In4PAsSb2 (Aem2, #39), under 0.5 GPa pressure | MACE-MPA-0 (machine-learned potential) | mean atomic volume: 31.4 Å³ per atom
Li2PbSnO4 (P-6m2) | MACE-MPA-0 (machine-learned potential) | mean atomic volume: 14.6 Å³ per atom
VCu (Pm-3m, #221), lattice parameters set to VRu values | HSE12 | elastic stiffness c44: 82.69 GPa | Voigt-Reuss-Hill Poisson ratio ν_VRH: 0.374
La4SnPbO10 (P2/m), +1.5% uniaxial strain along [010] | HSE | longest Sn bond length in the first coordination shell: 2.174 angstrom | strain averaged over the two transverse directions: -0.511 %